{"compound": "KLa₃P₂Te₂", "space_group": "R3̄m", "method": "HSE06", "calculated bandgap energy [eV]": 0.73}
{"compound": "Heusler Cu2ZrAl", "space_group": "Fm-3m", "method": "r2SCAN", "magnetic moment per atom [μ_B/atom]": 0.00}
{"compound": "SiO₂(1 nm)/HfO₂(2.2 nm)/MoC heterostructure whose capping plane includes 2 Y and whose contact plane includes 3 Ta and 1 Ti atoms", "method": "PBE", "interfacial separation energy [J/m²]": 5.15}
{"compound": "Y₃ThN₄ (yttrium thorium nitride)", "space_group": "Pm3̄m", "method": "r2SCAN", "ΔE vs. competing phases [meV per atom]": 5, "DOS at EF [per eV per atom]": 0.17}
{"compound": "Heusler Co₂VAl", "method": "a learned potential", "lowest antisite-pair formation energy from a machine-learning interatomic potential [eV]": 0.77, "energy above this structure of the most favorable alternative small-cell ordering from a machine-learned interatomic potential [meV per atom]": 32}
{"compound": "HfO2: monoclinic HfO2 with 1 Al and 1 N added, and 1 Hf and 2 O removed, in charge state −2, structure 78ae82", "method": "Our DFT code (PBEsol)", "net change in energy since the start [eV]": -0.28}
{"compound": "Si: silicon with 1 P added and 3 Si removed, in charge state −1, structure 8d40e9", "method": "Our DFT code (PBEsol)", "net change in energy since the start [eV]": 0.00}
{"compound": "Ba₂TeF₂", "space_group": "P3̄m1", "method": "r2SCAN+rVV10", "average volume per atom [Å³ per atom]": 28.4}
{"compound": "USn₂Sb (uranium tin antimonide)", "space_group": "P4/mmm", "method": "r2SCAN", "average volume per atom [Å³ per atom]": 25.6}
{"compound": "TiSe2", "space_group": "P-3m1", "system": "(0001) surface", "method": "PBE", "E_vac − EF [eV]": 5.35}
{"compound": "Ra-Pt compound RaPt₂", "space_group": "P6/mmm", "method": "PBE", "calculated density [g cm⁻³]": 12.37, "atomization energy per atom [eV per atom]": 4.78, "DOS at EF [per eV per atom]": 0.18}
{"compound": "Cd₃TeO₆", "space_group": "R3̄", "method": "r2SCAN", "E_form [eV per atom]": -1.31}
{"compound": "Ca4LaO5", "space_group": "I4/m", "system": "(100) surface", "method": "r2SCAN", "specific surface energy [J/m²]": 0.77}
{"compound": "Al2TeSe2", "space_group": "Imm2", "method": "HSE06+D3", "E_form [eV per atom]": -0.77}
{"compound": "La-Rh compound LaRh", "space_group": "Pm3̄m", "method": "PBE", "magnetic moment per atom [μ_B/atom]": 0.00}
{"compound": "Ca₂Mg₂CuP₃ (calcium magnesium copper phosphide)", "space_group": "P6₃/mmc", "method": "HSE06", "calculated minimum direct energy gap [eV]": 2.34}
{"compound": "Cs₂S (cesium sulfide)", "space_group": "R3̄m", "method": "rev-vdW-DF2", "calculated density [g cm⁻³]": 3.92, "ΔE vs. competing phases [meV per atom]": 58, "lab value": "Cs2S (Pnma): density 4.19 g/cm³ (direct density measurement)"}
{"compound": "ZrPtAu", "space_group": "Pnma", "method": "r2SCAN", "average volume per atom [Å³ per atom]": 18.1}
{"compound": "SnSe:Na ([Na] = 10^16.3 cm⁻³, growth temperature 400 °C, anion share 1)", "method": "VASP (PBEsol with hybrid band edges)", "log₁₀(p/cm⁻³)": 18.57, "acceptor ionization energy [eV]": 0.00163, "supersaturation in energy terms [eV]": -0.635}
{"compound": "Cs-Pd-Pb-Sn compound CsPd₂PbSn", "space_group": "I4mm", "method": "PBE", "E_form [eV per atom]": -0.28}
{"compound": "beta-GeSe₂", "space_group": "P2₁/c", "method": "optB86b-vdW", "calculated density [g cm⁻³]": 4.40, "ΔE vs. competing phases [meV per atom]": -8, "lab value": "density 4.39 g/cm³ (layered, α-GeS2 type)"}
{"compound": "Y-Ag compound YAg₂", "space_group": "I4/mmm", "method": "r2SCAN", "calculated bandgap energy [eV]": 0.00}
{"compound": "CuTaTc₂S₄ (copper tantalum technetium sulfide)", "space_group": "P1̄", "method": "r2SCAN", "E_form [eV per atom]": -0.82}
{"compound": "Ba-Rh compound BaRh₂", "space_group": "P4₃32", "method": "PBEsol", "average volume per atom [Å³ per atom]": 24.4}